First-principles data

When AlPdTcTi (space group #216) is calculated with PBEsol, the electronic density of states near the Fermi level (within about 0.2 eV) is 0.107 states/eV per atom, the arithmetic mean of the Voigt and Reuss shear moduli is 101.9 GPa, the E_VRH is 261.6 GPa, the C11 is 345.3 GPa, the C12 is 130.0 GPa and the C44 is 98.18 GPa.
We ran r²SCAN+rVV10 on CdI2-type ZrTe2 and found that its electronic density of states near the Fermi level (within about 0.2 eV) is 0.232 states/eV per atom and its Fermi-surface average of v_F is 3.961 10⁵ m/s.
When YInTe2 (space group #66) is calculated with PBEsol, the electronic density of states near the Fermi level (within about 0.2 eV) is 0.457 states/eV per atom.
When GeSiC (space group #46) is calculated with LDA, the electronic density of states near the Fermi level (within about 0.2 eV) is 0.396 states/eV per atom.
We ran OFR2 on Ga3InN2As2 (space group #8) (at a pressure of 3 GPa) and found that its electronic density of states near the Fermi level (within about 0.2 eV) is 0.074 states/eV per atom.
We ran PBEsol on Pt3Hf2 (space group #63) and found that its electronic density of states near the Fermi level (within about 0.2 eV) is 0.464 states/eV per atom.
We ran HSE12s on PdCoY2C (space group #123) (ε_biax = +2% in the (001) plane) and found that its electronic density of states near the Fermi level (within about 0.2 eV) is 0.358 states/eV per atom.
We ran r2SCAN on ZnAgGd2 (space group #123) (ε_biax = +1% in the (001) plane) and found that its electronic density of states near the Fermi level (within about 0.2 eV) is 0.728 states/eV per atom, its Fermi-surface average of v_F is 3.545 10⁵ m/s, its electron spin polarization in an energy window around E_F is 18.50 %, its highest spin moment of any atom is 6.947 μB, its strain energy per atom is 1.039 meV/atom and its mean in-plane stress σ_∥ (positive = tensile) is 0.850 GPa.
We ran r2SCAN on Zr2WHfC4 (space group #166) and found that its electronic density of states near the Fermi level (within about 0.2 eV) is 0.208 states/eV per atom.
We ran LDA on Si7C (space group #6) and found that its electronic density of states near the Fermi level (within about 0.2 eV) is 0.079 states/eV per atom.
We ran LAK on CoBi2O6 (space group P-31m) and found that its electronic density of states near the Fermi level (within about 0.2 eV) is 0.279 states/eV per atom, its electron spin polarization in an energy window around E_F is -94.06 % and its highest spin moment of any atom is 2.764 μB.
When CuHf (space group Pm-3m) is calculated with WC, the electronic density of states near the Fermi level (within about 0.2 eV) is 1.455 states/eV per atom, the Fermi-surface average of v_F is 2.594 10⁵ m/s, the highest spin moment of any atom is 0.000 μB and the electron spin polarization in an energy window around E_F is 8.59 %.
We ran LAK on GaGeSb (space group #164) and found that its electronic density of states near the Fermi level (within about 0.2 eV) is 0.043 states/eV per atom.
We ran PBEsol on ordered Ta0.5Nb0.5N (space group #44) (ε_biax = +1.6% in the (001) plane) and found that its electronic density of states near the Fermi level (within about 0.2 eV) is 0.060 states/eV per atom, its strain energy per atom is 12.52 meV/atom and its mean in-plane stress σ_∥ (positive = tensile) is 11.83 GPa.
When InAu6Sb (space group #25) (uniaxially strained by -1.5% along [100]) is calculated with PBEsol (remark: doubtful: the k-mesh, or the interpolation on it, may be too coarse), the electronic density of states near the Fermi level (within about 0.2 eV) is 0.316 states/eV per atom.
We ran HSE06 on Ti4AlGeC2 (space group P-6m2) and found that its electronic density of states near the Fermi level (within about 0.2 eV) is 0.285 states/eV per atom, its arithmetic mean of the Voigt and Reuss shear moduli is 132.4 GPa, its E_VRH is 312.2 GPa, its C11 is 345.7 GPa, its C12 is 74.23 GPa and its C13 is 74.01 GPa.